First-principles data

We ran HSE06 hybrid DFT on the S–Pt complex (S_Si–Pt_Si) in Si (silicon) (charge -1, spin 1/2, about Cs symmetry, nucleus: Si with 4 Si at 2.36 to 2.37 Å, 3.83 Å from the atom with the most spin, mean of 2 alike) (remark: this charge is never the stable one; the isotropic part lacks core polarization) and found that its ²⁹Si A-tensor principal component of least magnitude is -37.4 MHz, its ²⁹Si A-tensor principal component of second-largest magnitude is -39.3 MHz and its largest-magnitude principal value of the ²⁹Si hyperfine tensor is -50.1 MHz.
When the Ga–Cl complex (Ga_Si–Cl_C) in 4H-silicon carbide (4H polytype, charge +1, spin 1/2, on the hexagonal site of C and the hexagonal site of Si, about Cs symmetry, nucleus: Si with 3 C at 1.83 Å, 1 Cl at 2.47 Å and 3 Si at 2.62 to 2.63 Å, with the most spin) is calculated with HSE06 hybrid DFT (remark: the isotropic part lacks core polarization), the ²⁹Si A-tensor principal component of least magnitude is -67.5 MHz, the ²⁹Si A-tensor principal component of second-largest magnitude is -67.6 MHz and the largest-magnitude principal value of the ²⁹Si hyperfine tensor is -206 MHz.